{"formula": "MgZnSe2", "sg": "R3m", "case": "(11-20) surface", "xc": "r²SCAN", "remark": "on (11−20), next to Se and Zn", "dissociative adsorption barrier of gas-phase H2 (r2SCAN) [eV]": 1.167, "H2 dissociation barrier relative to the adsorbed molecule at the r2SCAN level [eV]": 1.30, "ETS(H2 dissociation, r²SCAN) [eV]": 1.17, "EFS(H2 dissociation, adjacent fragments, r²SCAN) [eV]": 1.04}